Relaxed structures from a DFT study of the etch step (*Si)2(*SiF)SiF + F(g) → (*Si)2SiF2 + *SiF (F• breaking the Si-Si dimer bond; doped with P; P in place of a subsurface Si, two bonds from the site) on Si(100)-(2×1), with one F on each dimer atom

They can include metastable forms and reference structures, such as a clean host or a free molecule. Learned potentials proposed many of the starting structures, and made any amorphous part.

A slab (F8H16PSi55), relaxed in r2SCAN+rVV10 with the first 32 atoms held:
80
Lattice="10.8715 0 0 0 10.8715 0 0 0 22.5" pbc="T T F"
H 0.806 0.806 6.004
H 6.24 0.804 6
H 1.912 1.912 6.004
H 7.35 1.914 6
H 3.523 3.523 6.004
H 8.957 3.522 6
H 4.63 4.63 6.004
H 10.068 4.632 6
H 0.804 6.24 6
H 6.241 6.241 6.004
H 1.914 7.35 6
H 7.348 7.348 6.004
H 3.522 8.957 6
H 8.959 8.959 6.004
H 4.632 10.068 6
H 10.066 10.066 6.004
Si 0 0 6.927
Si 5.436 0 6.927
Si 2.718 2.718 6.927
Si 8.154 2.718 6.927
Si 0 5.436 6.927
Si 5.436 5.436 6.927
Si 2.718 8.154 6.927
Si 8.154 8.154 6.927
Si 4.077 1.359 8.286
Si 9.513 1.359 8.286
Si 1.359 4.077 8.286
Si 6.795 4.077 8.286
Si 4.077 6.795 8.286
Si 9.513 6.795 8.286
Si 1.359 9.513 8.286
Si 6.795 9.513 8.286
Si 8.14 0.013 9.638
Si 5.461 2.699 9.641
Si 10.858 2.732 9.638
Si 8.172 5.41 9.641
Si 2.699 5.461 9.641
Si 0.013 8.14 9.638
Si 5.411 8.172 9.641
Si 2.732 10.858 9.638
Si 1.357 1.357 10.938
Si 4.061 4.061 10.934
Si 6.811 6.811 10.934
Si 9.514 9.514 10.938
Si 6.794 1.349 11.052
Si 9.522 4.077 11.052
Si 1.349 6.794 11.052
Si 4.077 9.522 11.052
P 5.436 5.436 12.165
Si 0 0 12.252
Si 2.715 2.715 12.262
Si 8.157 8.157 12.262
Si 5.436 0 12.443
Si 8.15 2.721 12.412
Si 0 5.436 12.443
Si 2.721 8.15 12.412
Si 6.703 4.169 13.62
Si 4.169 6.703 13.62
Si 9.559 1.312 13.717
Si 4.015 1.402 13.709
Si 1.402 4.015 13.709
Si 9.47 6.856 13.709
Si 6.857 9.469 13.709
Si 1.312 9.559 13.717
Si 4.921 3.229 14.839
Si 3.229 4.921 14.839
Si 7.643 5.95 14.839
Si 5.951 7.642 14.839
Si 2.208 0.501 14.901
Si 0.501 2.208 14.901
Si 10.371 8.663 14.901
Si 8.663 10.371 14.901
F 5.435 2.886 16.317
F 2.887 5.434 16.317
F 7.985 5.436 16.317
F 5.437 7.985 16.317
F 2.607 0.12 16.405
F 0.119 2.606 16.405
F 10.752 8.265 16.405
F 8.264 10.753 16.405

A slab (F8H16PSi55), relaxed in r2SCAN+rVV10 with the first 32 atoms held:
80
Lattice="10.8715 0 0 0 10.8715 0 0 0 25" pbc="T T F"
H 0.806 0.806 6.004
H 6.24 0.804 6
H 1.912 1.912 6.004
H 7.35 1.914 6
H 3.523 3.523 6.004
H 8.957 3.522 6
H 4.63 4.63 6.004
H 10.068 4.632 6
H 0.804 6.24 6
H 6.241 6.241 6.004
H 1.914 7.35 6
H 7.348 7.348 6.004
H 3.522 8.957 6
H 8.959 8.959 6.004
H 4.632 10.068 6
H 10.066 10.066 6.004
Si 0 0 6.927
Si 5.436 0 6.927
Si 2.718 2.718 6.927
Si 8.154 2.718 6.927
Si 0 5.436 6.927
Si 5.436 5.436 6.927
Si 2.718 8.154 6.927
Si 8.154 8.154 6.927
Si 4.077 1.359 8.286
Si 9.513 1.359 8.286
Si 1.359 4.077 8.286
Si 6.795 4.077 8.286
Si 4.077 6.795 8.286
Si 9.513 6.795 8.286
Si 1.359 9.513 8.286
Si 6.795 9.513 8.286
Si 8.14 0.013 9.638
Si 5.461 2.699 9.641
Si 10.858 2.732 9.638
Si 8.172 5.411 9.641
Si 2.699 5.461 9.641
Si 0.013 8.14 9.638
Si 5.41 8.172 9.641
Si 2.732 10.859 9.638
Si 1.357 1.357 10.938
Si 4.06 4.06 10.934
Si 6.811 6.811 10.934
Si 9.514 9.514 10.938
Si 6.794 1.349 11.051
Si 9.522 4.077 11.051
Si 1.349 6.794 11.052
Si 4.077 9.522 11.052
P 5.436 5.436 12.162
Si 0 0 12.252
Si 2.714 2.715 12.261
Si 8.156 8.157 12.262
Si 5.435 0 12.442
Si 8.15 2.721 12.411
Si 0 5.436 12.443
Si 2.721 8.151 12.411
Si 6.703 4.168 13.618
Si 4.168 6.703 13.617
Si 9.559 1.313 13.716
Si 4.015 1.402 13.708
Si 1.401 4.015 13.709
Si 9.469 6.856 13.709
Si 6.856 9.47 13.709
Si 1.312 9.559 13.717
Si 4.921 3.23 14.837
Si 3.23 4.922 14.837
Si 7.641 5.95 14.837
Si 5.949 7.642 14.837
Si 2.208 0.501 14.901
Si 0.5 2.208 14.901
Si 10.37 8.664 14.901
Si 8.663 10.371 14.901
F 5.437 2.887 16.314
F 2.888 5.437 16.315
F 7.984 5.434 16.315
F 5.434 7.984 16.314
F 2.606 0.12 16.405
F 0.119 2.605 16.405
F 10.751 8.265 16.405
F 8.265 10.753 16.405

A slab (F9H16PSi55), relaxed in r2SCAN+rVV10 with the first 32 atoms held:
81
Lattice="10.8715 0 0 0 10.8715 0 0 0 25" pbc="T T F"
H 0.806 0.806 6.004
H 6.24 0.804 6
H 1.912 1.912 6.004
H 7.35 1.914 6
H 3.523 3.523 6.004
H 8.957 3.522 6
H 4.63 4.63 6.004
H 10.068 4.632 6
H 0.804 6.24 6
H 6.241 6.241 6.004
H 1.914 7.35 6
H 7.348 7.348 6.004
H 3.522 8.957 6
H 8.959 8.959 6.004
H 4.632 10.068 6
H 10.066 10.066 6.004
Si 0 0 6.927
Si 5.436 0 6.927
Si 2.718 2.718 6.927
Si 8.154 2.718 6.927
Si 0 5.436 6.927
Si 5.436 5.436 6.927
Si 2.718 8.154 6.927
Si 8.154 8.154 6.927
Si 4.077 1.359 8.286
Si 9.513 1.359 8.286
Si 1.359 4.077 8.286
Si 6.795 4.077 8.286
Si 4.077 6.795 8.286
Si 9.513 6.795 8.286
Si 1.359 9.513 8.286
Si 6.795 9.513 8.286
Si 8.13 0.018 9.64
Si 5.471 2.692 9.646
Si 10.858 2.736 9.647
Si 8.18 5.4 9.644
Si 2.698 5.461 9.642
Si 0.016 8.134 9.64
Si 5.401 8.181 9.642
Si 2.733 10.863 9.643
Si 4.081 4.075 10.928
Si 6.787 6.789 10.913
Si 9.501 9.506 10.928
Si 1.377 1.378 10.95
Si 6.808 1.358 11.075
Si 9.515 4.065 11.072
Si 1.345 6.783 11.058
Si 4.079 9.538 11.064
P 5.456 5.415 12.199
Si 10.861 0.006 12.26
Si 2.753 2.723 12.316
Si 8.145 8.135 12.274
Si 2.718 8.149 12.407
Si 5.437 0.018 12.472
Si 8.116 2.759 12.461
Si 0.001 5.419 12.463
Si 4.175 6.718 13.615
Si 9.559 1.334 13.732
Si 6.549 4.053 13.724
Si 9.439 6.809 13.732
Si 1.284 9.529 13.708
Si 6.858 9.473 13.728
Si 4.034 1.399 13.786
Si 1.426 4.033 13.756
Si 7.599 5.857 14.842
Si 2.206 0.44 14.921
Si 0.524 2.194 14.945
Si 3.23 4.998 14.927
Si 5.961 7.629 14.864
Si 10.354 8.625 14.916
Si 8.674 10.374 14.924
Si 4.654 3.094 15.324
F 5.926 2.965 16.3
F 7.958 5.435 16.343
F 2.758 5.673 16.3
F 5.455 7.943 16.349
F 0.124 2.574 16.444
F 10.748 8.252 16.42
F 8.286 10.732 16.434
F 2.563 10.829 16.401
F 3.543 2.637 16.457

A slab (F9H16PSi55), relaxed in r2SCAN+rVV10 with the first 32 atoms held:
81
Lattice="10.8715 0 0 0 10.8715 0 0 0 25" pbc="T T F"
H 0.806 0.806 6.004
H 6.24 0.804 6
H 1.912 1.912 6.004
H 7.35 1.914 6
H 3.523 3.523 6.004
H 8.958 3.522 6
H 4.63 4.63 6.004
H 10.068 4.632 6
H 0.804 6.24 6
H 6.241 6.241 6.004
H 7.348 7.348 6.004
H 1.914 7.35 6
H 3.522 8.958 6
H 8.959 8.959 6.004
H 4.632 10.068 6
H 10.066 10.066 6.004
Si 0 0 6.927
Si 5.436 0 6.927
Si 2.718 2.718 6.927
Si 8.154 2.718 6.927
Si 0 5.436 6.927
Si 5.436 5.436 6.927
Si 2.718 8.154 6.927
Si 8.154 8.154 6.927
Si 4.077 1.359 8.286
Si 9.513 1.359 8.286
Si 1.359 4.077 8.286
Si 6.795 4.077 8.286
Si 4.077 6.795 8.286
Si 9.513 6.795 8.286
Si 1.359 9.513 8.286
Si 6.795 9.513 8.286
Si 2.727 -0.001 9.635
Si 8.137 0.015 9.645
Si 10.865 2.731 9.643
Si 8.165 5.409 9.64
Si 2.702 5.462 9.648
Si 0.015 8.135 9.642
Si 5.406 8.17 9.635
Si 5.475 2.691 9.652
Si 4.085 4.076 10.937
Si 6.773 6.781 10.934
Si 9.509 9.506 10.942
Si 1.392 1.39 10.96
Si 9.506 4.067 11.041
Si 4.076 9.531 11.027
Si 6.8 1.339 11.079
Si 1.347 6.79 11.063
P 5.449 5.397 12.245
Si 0.018 0.004 12.269
Si 2.786 2.72 12.337
Si 8.138 8.134 12.285
Si 8.147 2.737 12.438
Si 10.848 5.422 12.436
Si 2.726 8.173 12.399
Si 5.405 10.862 12.448
Si 4.187 6.751 13.61
Si 9.562 1.319 13.724
Si 1.377 4.004 13.708
Si 9.462 6.834 13.74
Si 6.845 9.484 13.728
Si 1.328 9.564 13.74
Si 4.121 1.441 13.8
Si 6.661 4.035 13.761
Si 2.272 0.502 14.931
Si 0.515 2.186 14.94
Si 2.73 5.457 14.935
Si 7.634 5.886 14.883
Si 5.971 7.639 14.883
Si 10.366 8.667 14.931
Si 8.657 10.387 14.921
Si 5.923 2.258 15.164
F 1.782 6.572 15.583
F 3.481 4.748 16.132
F 2.614 0.089 16.44
F 0.132 2.588 16.441
F 7.995 5.463 16.384
F 5.447 7.955 16.361
F 5.315 2.824 16.541
F 10.683 8.329 16.46
F 8.32 10.707 16.452

A slab (F9H16PSi55, net moment 1 μB), relaxed in r2SCAN+rVV10 with the first 32 atoms held:
81
Lattice="10.8715 0 0 0 10.8715 0 0 0 25" pbc="T T F"
H 0.806 0.806 6.004
H 6.24 0.804 6
H 1.912 1.912 6.004
H 7.35 1.914 6
H 3.523 3.523 6.004
H 8.957 3.522 6
H 4.63 4.63 6.004
H 10.068 4.632 6
H 0.804 6.24 6
H 6.241 6.241 6.004
H 1.914 7.35 6
H 7.348 7.348 6.004
H 3.522 8.957 6
H 8.959 8.959 6.004
H 4.632 10.068 6
H 10.066 10.066 6.004
Si 0 0 6.927
Si 5.436 0 6.927
Si 2.718 2.718 6.927
Si 8.154 2.718 6.927
Si 0 5.436 6.927
Si 5.436 5.436 6.927
Si 2.718 8.154 6.927
Si 8.154 8.154 6.927
Si 4.077 1.359 8.286
Si 9.513 1.359 8.286
Si 1.359 4.077 8.286
Si 6.795 4.077 8.286
Si 4.077 6.795 8.286
Si 9.513 6.795 8.286
Si 1.359 9.513 8.286
Si 6.795 9.513 8.286
Si 8.137 0.014 9.643
Si 5.46 2.701 9.644
Si 10.863 2.73 9.632
Si 8.17 5.411 9.632
Si 2.701 5.46 9.644
Si 0.014 8.137 9.643
Si 5.411 8.169 9.633
Si 2.73 10.863 9.632
Si 1.372 1.372 10.939
Si 4.064 4.065 10.944
Si 6.802 6.802 10.925
Si 9.513 9.513 10.943
Si 9.518 4.073 11.032
Si 4.072 9.517 11.032
Si 6.788 1.351 11.062
Si 1.351 6.788 11.062
P 5.434 5.436 12.195
Si 0.008 0.008 12.25
Si 2.724 2.725 12.289
Si 8.147 8.147 12.26
Si 8.154 2.725 12.411
Si 10.854 5.428 12.438
Si 2.725 8.154 12.412
Si 5.428 10.854 12.437
Si 6.733 4.191 13.629
Si 4.19 6.734 13.631
Si 9.558 1.31 13.716
Si 3.981 1.355 13.71
Si 1.355 3.982 13.712
Si 9.464 6.852 13.712
Si 6.852 9.464 13.711
Si 1.309 9.558 13.716
Si 5.218 2.931 14.842
Si 2.933 5.217 14.842
Si 2.183 0.483 14.933
Si 0.483 2.183 14.933
Si 7.649 5.964 14.87
Si 5.963 7.649 14.87
Si 10.368 8.661 14.9
Si 8.66 10.369 14.9
F 4.056 4.045 15.664
F 5.862 2.444 16.21
F 2.458 5.847 16.22
F 7.998 5.432 16.341
F 5.433 8 16.341
F 2.607 0.089 16.428
F 0.089 2.606 16.428
F 10.748 8.265 16.405
F 8.264 10.749 16.405

A slab (F9H16PSi55), relaxed in r2SCAN+rVV10 with the first 32 atoms held:
81
Lattice="10.8715 0 0 0 10.8715 0 0 0 25" pbc="T T F"
H 0.806 0.806 6.004
H 6.24 0.804 6
H 1.912 1.912 6.004
H 7.35 1.914 6
H 3.523 3.523 6.004
H 8.957 3.522 6
H 4.63 4.63 6.004
H 10.068 4.632 6
H 0.804 6.24 6
H 6.241 6.241 6.004
H 1.914 7.35 6
H 7.348 7.348 6.004
H 3.522 8.957 6
H 8.959 8.959 6.004
H 4.632 10.068 6
H 10.066 10.066 6.004
Si 0 0 6.927
Si 5.436 0 6.927
Si 2.718 2.718 6.927
Si 8.154 2.718 6.927
Si 0 5.436 6.927
Si 5.436 5.436 6.927
Si 2.718 8.154 6.927
Si 8.154 8.154 6.927
Si 4.077 1.359 8.286
Si 9.513 1.359 8.286
Si 1.359 4.077 8.286
Si 6.795 4.077 8.286
Si 4.077 6.795 8.286
Si 9.513 6.795 8.286
Si 1.359 9.513 8.286
Si 6.795 9.513 8.286
Si 8.132 0.019 9.648
Si 5.475 2.69 9.649
Si 10.864 2.73 9.642
Si 8.168 5.403 9.642
Si 2.697 5.467 9.641
Si 0.012 8.138 9.641
Si 5.405 8.172 9.641
Si 2.733 10.867 9.64
Si 4.075 4.073 10.921
Si 6.778 6.779 10.935
Si 9.504 9.506 10.94
Si 1.384 1.382 10.958
Si 9.506 4.058 11.047
Si 4.092 9.544 11.045
Si 6.797 1.348 11.086
Si 1.348 6.794 11.058
P 5.437 5.386 12.23
Si 2.777 2.725 12.321
Si 8.136 8.135 12.285
Si 0.014 10.87 12.27
Si 10.847 5.423 12.424
Si 2.732 8.175 12.392
Si 5.406 0.02 12.477
Si 8.143 2.741 12.452
Si 4.189 6.753 13.607
Si 9.56 1.306 13.73
Si 1.364 4.001 13.696
Si 6.627 4.065 13.733
Si 9.468 6.832 13.729
Si 6.853 9.487 13.732
Si 1.336 9.56 13.734
Si 4.11 1.495 13.803
Si 2.274 0.507 14.909
Si 0.509 2.181 14.935
Si 2.714 5.461 14.916
Si 7.636 5.893 14.855
Si 5.975 7.645 14.881
Si 10.388 8.647 14.916
Si 8.686 10.354 14.93
F 6.793 1.49 15.272
Si 5.572 2.615 15.434
F 1.774 6.575 15.571
F 3.462 4.744 16.117
F 2.624 0.109 16.423
F 0.139 2.594 16.437
F 7.986 5.44 16.352
F 5.44 7.949 16.358
F 10.698 8.311 16.447
F 8.405 10.612 16.481
